Calculations on the Be(Si)-Be(Si) complex in 4H-SiC (4H polytype, charge -1, spin 1/2, on the hexagonal site of Si and the hexagonal site of Si, about C1 symmetry, nucleus: Si with 4 C at 1.87 to 1.89 Å, 1.87 Å from the atom with the most spin) with hybrid DFT (HSE06) (remark: the isotropic part lacks core polarization) yield a principal ²⁹Si hyperfine value (smallest in size) of 22.5 MHz, a principal ²⁹Si hyperfine value (middle in size) of 23.1 MHz and a principal ²⁹Si hyperfine value (largest in size) of 24.7 MHz.